Simulation summary

r²SCAN+rVV10 run on LiGeF3 (R-3) finished: Ge quadrupolar coupling constant C_Q (absolute value) = 85.1 MHz, highest Ge NQR frequency = 14.2 MHz, electric field gradient V_zz at F = 10.8 ×10²¹ V/m², η of the EFG at F = 0.23
r²SCAN+rVV10 run on Rb3NbPoSe3 (R3m, no. 160) finished: Nb quadrupolar coupling constant C_Q (absolute value) = 17.6 MHz, highest Nb NQR frequency = 2.94 MHz, electric field gradient V_zz at Po = 28.0 ×10²¹ V/m², η of the EFG at Po = 0.00, electric field gradient V_zz at Se = 3.71 ×10²¹ V/m², η of the EFG at Se = 0.37
DFT-r2SCAN run on hafnium vanadium silicide (HfVSi) (Pnma, no. 62) finished: V quadrupolar coupling constant C_Q (absolute value) = 2.93 MHz, highest V NQR frequency = 0.595 MHz, electric field gradient V_zz at Si = -0.99 ×10²¹ V/m², η of the EFG at Si = 0.44
DFT-r2SCAN run on nickel ruthenium phosphide (NiRuP6) (C2/m, no. 12) finished: Ru quadrupolar coupling constant C_Q (absolute value) = 12.1 MHz, highest Ru NQR frequency = 3.63 MHz
r²SCAN+rVV10 run on Cs2Li2HfTe4 (C222) finished: Hf quadrupolar coupling constant C_Q (absolute value) = 130 MHz, highest Hf NQR frequency = 27.9 MHz, electric field gradient V_zz at Te = 4.68 ×10²¹ V/m², η of the EFG at Te = 0.53
r²SCAN+rVV10 run on cesium rubidium lanthanum iodide (CsRb2LaI6) (R3, no. 146) finished: La quadrupolar coupling constant C_Q (absolute value) = 3.88 MHz, highest La NQR frequency = 0.831 MHz